Calculated properties

fluorite-type SrCl₂, [110] axis strained uniaxially by -2.4% | rev-vdW-DF2 (remark: without LO-TO splitting) | highest zone-center phonon frequency 189 cm-1
BiAlF₆ in R3̄, pressurized to 16 GPa | r2SCAN (remark: without LO-TO splitting) | highest zone-center phonon frequency 659 cm-1